First-principles data

MoO2 on the (321) surface of molybdenum
functional: RPBE//rev-vdW-DF2
remark: the same calculation in rev-vdW-DF2 missed its lab check on binding energies
harmonic free energy of adsorption at 10 Pa (200 °C): -4.72 eV
harmonic free energy of adsorption at 10 Pa (300 °C): -4.42 eV
harmonic free energy of adsorption at 10 Pa (400 °C): -4.13 eV

Si(CH3)3(OC(CF3)(CHC(CF3)(O)))/Ru(0001)
functional: r2SCAN+rVV10//rev-vdW-DF2
remark: the same calculation in rev-vdW-DF2 missed its lab check on binding energies
harmonic free energy of adsorption at 10 Pa (200 °C): -1.94 eV
harmonic free energy of adsorption at 10 Pa (300 °C): -1.60 eV
harmonic free energy of adsorption at 10 Pa (400 °C): -1.26 eV

SiF3CH3 on Si-terminated C54-TiSi2(111)
functional: rev-vdW-DF2
remark: this method missed its lab check on binding energies
harmonic free energy of adsorption at 10 Pa (200 °C): 0.86 eV
harmonic free energy of adsorption at 10 Pa (300 °C): 1.09 eV
harmonic free energy of adsorption at 10 Pa (400 °C): 1.31 eV

HCHO adsorbed on Si-terminated tetragonal MoSi2(112)
functional: r2SCAN+rVV10//rev-vdW-DF2
remark: the same calculation in rev-vdW-DF2 missed its lab check on binding energies
harmonic free energy of adsorption at 10 Pa (200 °C): -0.68 eV
harmonic free energy of adsorption at 10 Pa (300 °C): -0.42 eV
harmonic free energy of adsorption at 10 Pa (400 °C): -0.16 eV

HF on the (111) surface of rhodium
functional: rev-vdW-DF2
remark: this method missed its lab check on binding energies
harmonic free energy of adsorption at 10 Pa (200 °C): 0.69 eV
harmonic free energy of adsorption at 10 Pa (300 °C): 0.87 eV
harmonic free energy of adsorption at 10 Pa (400 °C): 1.04 eV